rev-vdW-DF2 gives trigonal C1 I2 Y2 (P-3m1, No. 164) a C33 of 45.45 GPa, a C44 of 9.47 GPa and a Poisson's ratio (Voigt–Reuss–Hill average) of 0.252.

SG4 gives PtTiNb2S8 (P3m1) a near-Fermi-level density of states (DOS, window half-width ≈ 0.4 eV) of 0.377 states/eV per atom.

r2SCAN+rVV10 predicts that Fe2NiB (I-4) (+1% uniaxial strain along [001]) has a magnetization M of 1.39 μB per atom.

PBEsol+D3(BJ) gives tetragonal Li2 Mg1 S4 Sn1 (I-42m, No. 121) a C33 of 47.83 GPa, a C44 of 20.06 GPa, a Poisson's ratio (Voigt–Reuss–Hill average) of 0.346, an aggregate compressional wave velocity V_P of 4.771 km s⁻¹, a v_t (polycrystal) of 2.312 km s⁻¹ and a Debye temperature from elastic constants of 279.4 K.

r²SCAN predicts that rhombohedral Co3 Mo2 (R-3m, No. 166) has a mass density of 9.382 g/cm3, a ⟨d_NN⟩ of 2.528 Å, an a of 4.208 Å, a c of 12.76 Å and a mean Mo-site bond distance (CN = 8) of 2.586 Å.

r2SCAN+rVV10 gives MgSn5S6 (C2/m) a calculated bandgap of 0.45 eV.

r2SCAN+rVV10 predicts that trigonal S6 Se1 Te1 Ti4 (P3m1, No. 156) has a mass density of 3.974 g/cm3, a ⟨d_NN⟩ of 2.459 Å, an a of 3.465 Å, a c of 23.73 Å and a mean first-shell distance at the Ti site of 2.441 Å.

PET-OMat-S (machine-learned potential) predicts that Sn2C5Si (Pmm2) (remark: without LO-TO splitting) has a top zone-centre optical mode of 1181 cm-1.

HSE06 predicts that monoclinic Ag2 S1 Se4 Sr2 Zr1 (Cm, No. 8) has a ΔH_f of -1.41 eV atom⁻¹.

r2SCAN+rVV10 gives orthorhombic Nb2 Re1 Se8 W1 (Pmm2, No. 25) a ΔH_f of -0.78 eV atom⁻¹.

PBEsol predicts that CdZn3Se2Te2 (Pmm2) has a softest optical mode frequency at q = 0 (negative if unstable) of 37.13 cm-1.

r2SCAN+rVV10 predicts that orthorhombic Mo1 Ta1 Te4 (Amm2, No. 38) has a mass density of 8.168 g/cm3, a ⟨d_NN⟩ of 2.742 Å, an a of 3.649 Å, a cell length b of 14.02 Å, a c of 6.257 Å and a mean Ta-site bond distance (CN = 6) of 2.783 Å.

r²SCAN gives tetragonal Ba2 Ga1 In3 Pt4 (P-4m2, No. 115) (remark: doubtful) a near-Fermi-level density of states (DOS, window half-width ≈ 0.2 eV) of 0.591 states/eV per atom.

r²SCAN predicts that chalcopyrite ZnSiP2 (I-42d) has a hole effective mass (harmonic mean over directions) of 0.293 m_0. Experiment gives ZnSiP2 (I-42d) a hole mass of 0.4 m_e (300 K, Hall effect).

HSE06 gives LaIr2Al2 (I4/mmm) a bulk modulus B_0 of 122 GPa.

rev-vdW-DF2 predicts that trigonal CdO (cadmium oxide) (P3221, No. 154) (keeping the HgO lattice) has a near-Fermi-level density of states (DOS, window half-width ≈ 0.4 eV) of 0.223 states/eV per atom and a Poisson's ratio (Voigt–Reuss–Hill average) of 0.298.